DFT results

Sn9Si (R3m); PBEsol; formation energy per atom 0.05 eV atom⁻¹
PbRbCsBrI₅ (Imm2, #44); PET-OMAD-S (machine-learned potential); formation energy per atom -1.00 eV atom⁻¹
Zn₃SeTe₂ (Cmc2₁, #36); PBE+D3; formation energy per atom -0.39 eV atom⁻¹
HfZrN₂ (Pmmn, #59); PET-OMat-S (machine-learned potential); formation energy per atom -1.78 eV atom⁻¹
1T-VTe₂; LDA (remark: doubtful: it includes the strain energy of another functional's geometry); formation energy per atom -0.29 eV atom⁻¹
Pb₂O₃ (P2₁/c, #14); LAK; formation energy per atom -1.27 eV atom⁻¹ [experiment: formation enthalpy = -491.7 kJ/mol (298 K)]
MnCaSe₂ (I4₁/amd, #141); PBE; formation energy per atom -1.16 eV atom⁻¹
Mo₃WTe₈ (P6̄m2, #187); r2SCAN (remark: doubtful: it includes the strain energy of another functional's geometry); formation energy per atom -0.26 eV atom⁻¹
SiC (P3m1, #156); PET-OMAD-S (machine-learned potential); formation energy per atom -0.06 eV atom⁻¹ [experiment: SiC (phase not stated): formation enthalpy = -66.2 kJ/mol, or -0.343 eV/atom (298 K)]
Cd3Y2In3 (P-6m2); PBEsol; formation energy per atom -0.11 eV atom⁻¹
LuTaO4 (P-4m2); PBE; formation energy per atom -3.07 eV atom⁻¹
TiSi₅C₆ (P3m1, #156); PBE; formation energy per atom -0.21 eV atom⁻¹
Ni₂LaP₂ (I4/mmm, #139); r2SCAN (remark: doubtful: it includes the strain energy of another functional's geometry); formation energy per atom -1.04 eV atom⁻¹
NbOTe (Cmmm, #65); WC (remark: doubtful: it includes the strain energy of another functional's geometry); formation energy per atom -1.27 eV atom⁻¹
rock-salt KBr (Fm3̄m, #225); r2SCAN; formation energy per atom -2.08 eV atom⁻¹ [experiment: formation enthalpy = -394 kJ/mol, or -2.04 eV/atom (298 K)]
CoMnP (P6̄2m, #189); PBE; formation energy per atom -0.63 eV atom⁻¹
PtTiS₂Se₂ (P3m1, #156); rev-vdW-DF2; formation energy per atom -0.84 eV atom⁻¹
Pt₅CoFe₆ (P4/mmm, #123); MACE-MPA-0 (machine-learned potential); formation energy per atom -0.19 eV atom⁻¹
NiFeO₂ (P4/mmm, #123); PBE; formation energy per atom -0.70 eV atom⁻¹
FeYO₃ (R3̄c, #167); LDA; formation energy per atom -2.79 eV atom⁻¹
Al₅Cu₄Au (C2/m, #12); PBE; formation energy per atom -0.25 eV atom⁻¹
Lu2FeC4 (Ibam); PBE; formation energy per atom -0.33 eV atom⁻¹
NbYO₄ (P4̄m2, #115); r2SCAN; formation energy per atom -3.22 eV atom⁻¹
FeTm₃Si₃ (C2/m, #12); PBE; formation energy per atom -0.75 eV atom⁻¹
Nb₂HfO₆ (C222, #21); r2SCAN (remark: doubtful: it includes the strain energy of another functional's geometry); formation energy per atom -2.75 eV atom⁻¹
In₂Sc₃N₅ (R3̄m, #166); PBE (remark: doubtful: it includes the strain energy of another functional's geometry); formation energy per atom -1.00 eV atom⁻¹
Y2Co3Si5 (C2/c); PBE; formation energy per atom -0.78 eV atom⁻¹
Ca3VCAs2 (P-6m2); PBEsol; formation energy per atom -0.26 eV atom⁻¹
InZnPt₆ (P4/mmm, #123); MACE-MPA-0 (machine-learned potential); formation energy per atom -0.34 eV atom⁻¹
BiSbSeTe₂ (Imm2, #44); PBEsol; formation energy per atom -0.05 eV atom⁻¹
Ti₂LaCsS₆ (P6̄m2, #187); SevenNet-l3i5 (machine-learned potential); formation energy per atom -1.40 eV atom⁻¹
ReSSe (P6₃mc, #186); rev-vdW-DF2; formation energy per atom -0.26 eV atom⁻¹